DFT results

Crystal; Symmetry; Method; Net moment [μB/atom]
Co3SnN; Pm-3m; r²SCAN; 0.72
lutetium oxybromide; #129; r²SCAN+rVV10; 0.00